Compound & Symmetry & Theory & Closest Zn–N contact distance [Å] & Closest Sr–N contact distance [Å] \\
\hline
SrZn2N2 & P-3m1, trigonal & r²SCAN & 2.12 & 2.67 \\